Calculated properties

r2SCAN run on TiSiCSn in R3m finished: theoretical density = 4.742 g/cm^3, mean NN distance = 2.096 angstrom, a-axis lattice constant = 3.346 angstrom, c lattice constant = 22.40 angstrom, ⟨d⟩ from the Ti site to its 4 NNs = 2.710 angstrom
HSEsol run on YMg2Si2 in P4/mmm, -0.8% biaxial strain in the (001) plane finished: mean atomic volume = 19.4 Å³ per atom
HSE06 run on TiIrCu in Cmcm, at 7.5 GPa finished: calculated band gap = 0.00 eV
PBEsol run on Th2NAsO in P3m1, +1% biaxial strain in the (0001) plane finished: strain energy per atom = 2.934 meV/atom, average in-plane stress (tensile positive) = 2.383 GPa
PBE0+SOC run on TiSrBaTe4 in P21/m finished: calculated band gap = 2.47 eV
HSE06 run on InZn2Sb2 in P-3m1 finished: elastic stiffness constant C33 = 63.87 GPa, elastic stiffness constant C44 = 7.85 GPa, VRH Poisson's ratio = 0.366
PBEsol run on Ru2CuAl in P4/mmm finished: formation enthalpy = -0.11 eV atom⁻¹
HSEsol+SOC run on CaGeF6 in R-3 finished: lowest optical phonon frequency at Γ (imaginary shown as negative) = 51.19 cm-1